Calculated properties

* WC-type ZrSe, (11-20) surface, 10.6 Å thick layer: hybrid DFT (HSE06) work function 3.31 eV
* trigonal ZnIr2Sn2 in P-3m1, (10-10) surface, 11.3 Å thick layer: r2SCAN+rVV10 (remark: doubtful) work function 4.71 eV
* tetragonal Ti2TaFe in P4/mmm, (110) surface, 6.3 Å thick layer: DFT (PBEsol) work function 4.36 eV
* tetragonal Ru2Al3 in I4/mmm, (110) surface, 8.7 Å thick layer: DFT-LDA work function 4.84 eV
* tetragonal Zn2In3 in P4/mbm, (100) surface, 3.6 Å thick layer: vdW-DF3-opt2 (remark: doubtful) work function 4.08 eV
* YIr2O6, (11-20)-oriented film, about 10 Å thick, orientation given in the ordered crystal's axes, with carbon in place of the outermost oxygen: MS-B86bl work function 5.21 eV
* rhombohedral Ti2In2N in R-3m, (11-20) surface, 10.9 Å thick layer: r2SCAN+SOC work function 3.77 eV
* rhombohedral NaZr2AsTe2 in R-3m, (11-20) surface, 5.9 Å thick layer: hybrid DFT (HSE06) (remark: doubtful: this k-mesh is coarse for a metal) work function 3.94 eV
* NiCu3 in Pmmn, (001) surface, 12.9 Å film: HSE12s work function 4.45 eV
* hexagonal Zr2VC in P63/mmc, (10-10) surface, 11.1 Å thick layer: DFT (r2SCAN) (remark: doubtful) work function 3.60 eV
* FeB4 in Pnnm, (001) surface, 9.0 Å film: DFT (PBEsol) work function 5.42 eV
* orthorhombic MgCoAs in Pnma, (110) surface, 10.1 Å thick layer: r2SCAN+rVV10 (remark: doubtful) work function 4.02 eV